Computed values

compound & symmetry & method & theoretical band gap [eV] \\
\hline
CsKAs3 & Fmmm & HSE06 & 0.79 \\